Computed values

We ran r²SCAN on cubic MgZrCu$_{4}$ (F$\bar{4}$3m) and found that its electron-phonon resistivity at 300 K is 24.7 uOhm cm.
We ran PET-OMAD-S (machine-learned potential) on MgPb3Sn2Te6 (C2/m) and found that its heat of formation is -0.41 eV atom⁻¹.
We ran r²SCAN on Nowotny–Juza LiZnAs (at 4.5 gigapascals) and found that its lattice parameter along the a axis is 5.779 angstrom, its crystal density is 5.067 g/cm^3, its ⟨d$_{NN}$⟩ is 2.502 angstrom, its minimum first-shell distance around Li is 2.502 angstrom, its longest Li–X distance (X = first-shell neighbor) is 2.502 angstrom and its ΔV/V$_{0}$ is -6.294 %. In the lab, LiZnAs (antifluorite type, F-43m) at ambient pressure shows a = 5.92 Å. In the lab, LiZnAs (zincblende, F-43m) at ambient pressure shows a density of 4.58 g/cm³.
We ran r²SCAN on tetragonal YRu$_{2}$Ga$_{2}$B (P4/mmm) and found that its lattice parameter along the a axis is 4.158 angstrom, its lattice constant c is 5.410 angstrom, its crystal density is 7.833 g/cm^3 and its ⟨d$_{NN}$⟩ is 2.314 angstrom.
We ran GGA-PBEsol on tetragonal CuAlTe$_{2}$ (I$\bar{4}$2d) (remark: without LO-TO splitting) and found that its top zone-centre optical mode is 315 cm-1.
When tetragonal Ga$_{2}$AlNP$_{2}$ (I$\bar{4}$m2) is calculated with DFT-LDA, the m$_{e}$* is 0.16 m_e.
We ran GGA-PBEsol on orthorhombic MoRu$_{3}$Al$_{2}$ (Cmmm) and found that its heat of formation is -0.46 eV atom⁻¹.
When tetragonal In$_{2}$STe$_{2}$ (I4$_{1}$md) is calculated with BEEF-vdW (remark: doubtful: it includes the strain energy of another functional's geometry), the heat of formation is -0.34 eV atom⁻¹.
When monoclinic Lu$_{3}$InC$_{2}$F$_{4}$ (Cm) is calculated with GGA-PBEsol, the m$_{e}$* is 0.49 m_e.
We ran r²SCAN on hexagonal Hf$_{2}$GaO (P6$_{3}$/mmc) and found that its heat of formation is -1.41 eV atom⁻¹.
We ran MS-B86bl on antiperovskite Mg3NAs (Pm-3m) (at 10 GPa) and found that its volume is 13.9 Å3/atom.
We ran HSE on orthorhombic BiF$_{3}$ (Cmcm) and found that its computed band gap is 6.40 eV.